DFT results

Within dielectric-dependent r2SCAN hybrid on r2SCAN geometries, substitutional Sc on the Al site at a pure-edge threading dislocation (b = a) in AlN [P63mc, No. 186] (Burgers vector 1/3⟨11-20⟩, line along [0001], glide plane (1-100), core structure: 4 ring, one defect per 10.0 Å of line) (remark: the same calculation in r2SCAN missed its lab check in Si; the clean core has a lower form, which was corrected for) is found to have a defect–dislocation interaction energy at defect charge q = 0, with attraction counted as positive of 2.50 eV.

Within dielectric-dependent r2SCAN hybrid on r2SCAN geometries, F interstitial at the Si-core 30° basal Shockley partial dislocation in SiC [P63mc, No. 186] (4H polytype, Burgers vector 1/3⟨1-100⟩, line along ⟨11-20⟩, glide plane (0001), core structure: glide set, with its core atoms paired along the line, one defect per 12.3 Å of line) (remark: the same calculation in r2SCAN missed its lab check in Si) is found to have an E_b to the dislocation (E_b > 0 attractive), E_F at midgap, q_core = +1, q_bulk = -1 of 2.23 eV.

Co substituting for Si at the 30° Shockley partial in Si [Fd-3m, No. 227] (Burgers vector 1/6⟨112⟩, line along ⟨110⟩, glide plane (111), core structure: glide set, with its core atoms paired along the line, one defect per 15.4 Å of line) was studied in dielectric-dependent r2SCAN hybrid on r2SCAN geometries (remark: the same calculation in r2SCAN missed its lab check; for the charge and state that HSE06 prefers), where its defect–dislocation interaction energy at defect charge q = -1, with attraction counted as positive equals 0.81 eV.

Fe_Ga at the Ga core of the perfect 60° dislocation in GaAs [F-43m, No. 216] (Burgers vector 1/2⟨110⟩, line along ⟨110⟩, glide plane (111), core structure: glide set, with a 5/7 ring and a single period, one defect per 16.0 Å of line) was studied in dielectric-dependent r2SCAN hybrid on r2SCAN geometries (remark: the same calculation in r2SCAN missed its lab check in Si; includes the potential of a charged line, which depends on the cell), where its defect–dislocation interaction energy at defect charge q = -1, with attraction counted as positive equals 0.49 eV.

Te on P's site at the P core of the 30° Shockley partial in InP [F-43m] (Burgers vector 1/6⟨112⟩, line along ⟨110⟩, glide plane (111), core structure: glide set, with its core atoms paired along the line, one defect per 16.7 Å of line) was studied in HSE06 on r2SCAN geometries (remark: the same calculation in r2SCAN missed its lab check in Si; includes the potential of a charged line, which depends on the cell), where its binding energy to the dislocation (positive = attractive) at a Fermi level 0.55 eV above the VBM equals 0.10 eV and its binding energy to the dislocation (positive = attractive) at a Fermi level 1.29 eV above the VBM equals 0.94 eV.